DFT results

When interstitial H near the interface of SiO2 on relaxed Si0.25Ge0.75(001) (2.8 Å deep in the amorphous SiO2 measured from interface #2, number of bonds: 1 to Ge for charge +1 e, 1 to H for charge -1 e) is calculated with HSE06 (remark: one site in one model; its depth differs with its charge), the net spin moment of the cell at charge +1 is 0.00 μ_B, the minimum bond length at the H atom (H–Ge bond), charge state +1 is 1.526 angstrom and the IAO-based partial atomic charge on H at total charge +1 is 0.00 e.

We ran HSE06 on Si_Al near the a-Al2O3/a-InGaZnO4 interface (0.5 Å from interface 2 in a-Al2O3, coordinated by 4 O) (remark: one site in one model) and found that its net spin moment of the cell at charge +1 is 0.00 μ_B, its minimum bond length at the Si atom (Si–O bond), charge state +1 is 1.604 angstrom and its IAO-based partial atomic charge on Si at total charge +1 is 1.76 e.

When an N vacancy near the interface of Al2SiO5 on GaN(0001) (0.8 Å into the GaN from interface 2, the N face, (000-1), of GaN against Al2SiO5, at a site bonded to 3 Ga + 1 Si) is calculated with HSE06 (remark: one site in one model), the net spin moment of the cell at charge -3 is 0.00 μ_B and the smallest Ga-Ga interatomic distance across the vacant site (charge state -3) is 2.45 angstrom.

We ran HSE06 on Si on Ga's site with added H near the interface of Al2O3 on cation-terminated In0.5Ga0.5As(001) (3.7 Å into the In0.5Ga0.5As from interface 1, the upper cation-terminated (001) face of In0.5Ga0.5As against Al2O3) (remark: one site in one model; the passivant doesn't stay bonded at the defect) and found that its net spin moment of the cell at charge +2 is 0.00 μ_B.

When a single silicon vacancy near the boundary between SiO2 and (110) Si0.75Ge0.25 epitaxially strained to Si (2.9 Å deep in Si0.75Ge0.25 from interface 1, site coordinated by 2 Ge and 2 Si) is calculated with HSE06 (remark: one site in one model; its rebonding leaves an atom further out short of a bond), the net spin moment of the cell at charge +1 is 1 μ_B, the smallest Ge-Ge interatomic distance across the vacant site (charge state +1) is 3.83 angstrom and the largest local magnetic moment by Hirshfeld analysis, on Ge, charge state +1 is 0.45 μ_B.

When an O vacancy near an interface of the HfO2/SiO2/Si(110) stack (interface 1: SiO2 on upper Si(110) face, distance into amorphous SiO2: 0.2 Å, nearest neighbors of site: 2 Si) is calculated with HSE06 (remark: one site in one model), the net spin moment of the cell at charge 0 is 0.00 μ_B and the smallest Si-Si interatomic distance across the vacant site (charge state 0) is 2.36 angstrom.

We ran HSE06 on an H interstitial near the interface of fully strained Al0.25Ga0.75As on GaAs(001) (GaAs side of interface 1 at 5.7 Å, 1 As + 1 Ga bonded (q = +1) and 1 Ga bonded (q = -1)) (remark: one site in one model) and found that its net spin moment of the cell at charge 0 is 1 μ_B, its minimum bond length at the H atom (H–Ga bond), charge state 0 is 1.670 angstrom, its IAO-based partial atomic charge on H at total charge 0 is -0.07 e and its largest local magnetic moment by Hirshfeld analysis, on As, charge state 0 is 0.33 μ_B.

When one Se atom on free-standing monolayer h-BN with a four-atom hole (one N and its three neighbours) (at the transition state for passing through) is calculated with HSE06-D3(BJ) on r2SCAN+rVV10 geometries (remark: bonds of the sheet break open; the top is no saddle, but the path's highest minimum), the net spin magnetisation is 0.00 μ_B, the largest opposing on-site moment, absolute value inside the PAW augmentation sphere is 0.57 μ_B, the magnitude of the largest atomic moment in its PAW sphere is 0.57 μ_B and the theoretical electronic bandgap at the Gamma point (periodic sheet, 68 atoms) is 1.49 eV.

We ran HSE06 on the C vacancy near the interface of a SiO2 layer on 4H-SiC(1-100) (distance to interface 1: 3.7 Å, within 4H-SiC, site coordination: 4 Si) (remark: one site in one model) and found that its net spin moment of the cell at charge 0 is 0.00 μ_B and its smallest Si-Si interatomic distance across the vacant site (charge state 0) is 2.74 angstrom.

When an extra germanium atom in an interstitial position near the boundary between HfO2/SiO2 and the (001) face of Si0.75Ge0.25 strained to match silicon (7.0 Å into the Si0.75Ge0.25 from interface 4, the lower (001) face of Si0.75Ge0.25 against SiO2, bonded to 2 Ge + 4 Si at charge +2, bonded to 3 Si at charge -2) is calculated with HSE06 (remark: one site in one model), the net spin moment of the cell at charge -2 is 0.00 μ_B, the minimum bond length at the Ge atom (Ge–Si bond), charge state -2 is 2.329 angstrom and the IAO-based partial atomic charge on Ge at total charge -2 is -0.34 e.

When interstitial hydrogen near the interface between amorphous Y2O3 and the underlying amorphous SiO2 (2.0 Å deep in the amorphous SiO2 measured from interface #1, number of bonds: 1 to O for charge +1 e, 1 to Si for charge -1 e) is calculated with HSE06 (remark: one site in one model), the net spin moment of the cell at charge -1 is 0.00 μ_B, the minimum bond length at the H atom (H–Si bond), charge state -1 is 1.484 angstrom and the IAO-based partial atomic charge on H at total charge -1 is -0.20 e.

When an N vacancy with added 2 H near the interface of pseudomorphic Al0.25Ga0.75N on GaN(0001) (1.0 Å into the Al0.25Ga0.75N from interface 1, the Ga face, (0001), of GaN against Al0.25Ga0.75N) is calculated with HSE06 (remark: one site in one model), the net spin moment of the cell at charge +1 is 0.00 μ_B.

When an O vacancy near the a-Al2O3/ZnO(11-20) interface (0.8 Å from interface 2 in a-Al2O3, coordinated by 2 Al and 1 Zn) is calculated with HSE06 (remark: one site in one model), the net spin moment of the cell at charge +1 is 1 μ_B, the minimum cross-vacancy Al-Zn distance, q = +1 is 3.55 angstrom and the largest local magnetic moment by Hirshfeld analysis, on Al, charge state +1 is 0.43 μ_B.

When interstitial O near the interface of amorphous HfO2 on monolayer WSe2 (6.8 Å into the amorphous HfO2 from interface 2, bonded to 2 Hf + 1 O at charge 0, bonded to 3 Hf at charge -2) is calculated with HSE06+D3(BJ) (remark: one site in one model), the net spin moment of the cell at charge 0 is 0.00 μ_B, the shortest bond distance from the O atom, to a neighboring O, charge state 0 is 1.447 angstrom and the IAO-based partial atomic charge on O at total charge 0 is -0.41 e.

We ran HSE06 on a vacant O site with H introduced at the defect near the boundary between SiO2 and (001)-oriented Si (0.5 Å deep in a-SiO2, measured from interface 1) (remark: one site in one model; the passivant doesn't stay bonded at the defect; its rebonding leaves an atom further out short of a bond) and found that its net spin moment of the cell at charge +2 is 1 μ_B, its minimum bond length at the H atom (H–O bond), charge state +2 is 0.989 angstrom, its IAO-based partial atomic charge on H at total charge +2 is 0.42 e and its largest local magnetic moment by Hirshfeld analysis, on Si, charge state +2 is 0.57 μ_B.

We ran HSE06 on C_O with added H near the a-HfO2/a-In3GaZn2O8 interface (0.5 Å deep in a-In3GaZn2O8, measured from interface 1) (remark: one site in one model) and found that its net spin moment of the cell at charge 0 is 1 μ_B and its largest local magnetic moment by Hirshfeld analysis, on C, charge state 0 is 0.56 μ_B.

We ran r2SCAN on Y_i in amorphous Si2N2O (defect charge +1, ensemble average over cells) (remark: a learned potential made the glass; the guest binds to a flaw of the glass in some cells) and found that its net magnetic moment (spin) before the hop is 0.0 μ_B, its closest-atom distance from Y at the starting site for migration is 2.07 angstrom and its strain energy of the glass in the initial state of migration is 6.70 eV.

We ran HSE06 on an As vacancy near the interface of pseudomorphic In0.5Ga0.5P on GaAs(001) (4.9 Å into the GaAs from interface 1, at a site bonded to 4 Ga) (remark: one site in one model; the defect moves or rebonds away from this site) and found that its net spin moment of the cell at charge -2 is 1 μ_B, its smallest Ga-Ga interatomic distance across the vacant site (charge state -2) is 2.47 angstrom and its largest local magnetic moment by Hirshfeld analysis, on Ga, charge state -2 is 0.19 μ_B.

When Zn_Si near the a-SiO2/a-InGaZnO4 interface (0.8 Å from interface 2 in a-SiO2, coordinated by 4 O) is calculated with HSE06 (remark: one site in one model), the net spin moment of the cell at charge -1 is 1 μ_B, the minimum bond length at the Zn atom (Zn–O bond), charge state -1 is 1.894 angstrom, the IAO-based partial atomic charge on Zn at total charge -1 is 1.55 e and the largest local magnetic moment by Hirshfeld analysis, on O, charge state -1 is 0.75 μ_B.

When one F atom on free-standing graphene with a divacancy whose 4 rim atoms are replaced by N (where it lands) is calculated with RPBE-D3(0) on r2SCAN+rVV10 geometries (remark: the spin state depends on the k-mesh), the net spin magnetisation is 0.96 μ_B.

We ran HSE06 on a Ga dangling bond (backed by three N) with Mg in place of the Ga near the interface of Al2O3 on Al0.25Ga0.75N(0001) (depth 0.8 Å in the Al0.25Ga0.75N, Ga-polar (0001) face against Al2O3, interface 1) (remark: one site in one model) and found that its net spin moment of the cell at charge 0 is 0.00 μ_B, its minimum bond length at the Mg atom (Mg–N bond), charge state 0 is 1.999 angstrom and its IAO-based partial atomic charge on Mg at total charge 0 is 1.63 e.

We ran HSE06 on O interstitial near the interfaces of Hf0.5Zr0.5O2 on SiO2 on Si(001) (Δz = 0.6 Å into Si from interface 1 (top (001) face, Si against SiO2), 2 Si bonded in the 0 state, 2 Si in the -2 state) (remark: one site in one model; the defect moves or rebonds away from this site) and found that its net spin moment of the cell at charge 0 is 0.00 μ_B, its minimum bond length at the O atom (O–Si bond), charge state 0 is 1.610 angstrom and its IAO-based partial atomic charge on O at total charge 0 is -0.91 e.

We ran HSE06+D3(BJ) on an O vacancy near the interface of amorphous Al2O3 on monolayer MoS2 (2.8 Å into the amorphous Al2O3 from interface 2, at a site bonded to 3 Al) (remark: one site in one model) and found that its net spin moment of the cell at charge +2 is 0.00 μ_B and its smallest Al-Al interatomic distance across the vacant site (charge state +2) is 3.20 angstrom.

We ran HSE06 on O vacancy with 2 added F atoms near the amorphous La2O3/amorphous SiO2 interface (1.8 Å deep in a-La2O3, measured from interface 1) (remark: one site in one model) and found that its net spin moment of the cell at charge 0 is 0.00 μ_B.